Simulation summary

crystal & space group & method & remark & formation energy [eV/atom] \\
\hline
Fe7Pt2Ni5 & P4/mmm & PET-OMat-S (machine-learned potential) & - & -0.08 \\
Y2CuAl & P4/mmm & MS1 & - & -0.35 \\
lithium tin lead telluride (Li$_{2}$Sn$_{3}$PbTe$_{6}$) & C2/m, #12 & HSE06 & doubtful: it includes the strain energy of another functional's geometry & -0.46 \\
Ga$_{8}$N$_{4}$P$_{2}$SbAs & Cm, #8 & PBEsol & - & -0.10 \\
rubidium sodium gold arsenide (Rb$_{3}$NaAu$_{2}$As$_{2}$) & Pm, #6 & PBEsol+D3(BJ) & doubtful: it includes the strain energy of another functional's geometry & -0.43 \\
Y$_{2}$PN$_{2}$ & I4/mmm, #139 & PBEsol & - & -0.74 \\
rubidium zirconium bromide (RbZrBr$_{3}$) & P6$_{3}$/mmc, #194 & rev-vdW-DF2 & doubtful: it includes the strain energy of another functional's geometry & -1.62 \\
InGa$_{6}$As$_{5}$Bi$_{2}$ & Imm2, #44 & vdW-DF-cx & doubtful: it includes the strain energy of another functional's geometry & -0.16 \\
C$_{6}$H$_{10}$BrNPbS$_{2}$ & P$\bar{1}$, #2 & r2SCAN+D3(BJ) & - & -0.25 \\
Ba-Ca-Au compound Ba$_{6}$CaAu & I4/mmm, #139 & r2SCAN+rVV10 & - & -0.04 \\
Ga5AlP5As & P3m1 & LDA & doubtful: it includes the strain energy of another functional's geometry & -0.40 \\
UAuGa & P63/mmc & HSE06 & - & -0.59 \\